Simulation summary

Q: What does SCAN give for chalcopyrite zinc tin diarsenide?
A: The elastic constant C33 is 95.3 GPa, the elastic constant C44 is 46.7 GPa and the elastic constant C66 is 46.3 GPa.